DFT results

Q: What does DFT-HSE06 give for PbSi<sub>3</sub>CGe<sub>3</sub> (Pmm2)?
A: The minimum optical phonon frequency ω<sub>min</sub> at the Γ point (imaginary modes negative) is 82.61 cm-1.

Q: What does PET-OMat-S+D3(BJ) (machine-learned potential) give for ordered Ba<sub>0.5</sub>Ca<sub>0.5</sub>As (P-6m2) (+2% uniaxial strain along [1-100])?
A: The minimum optical phonon frequency ω<sub>min</sub> at the Γ point (imaginary modes negative) is 80.85 cm-1.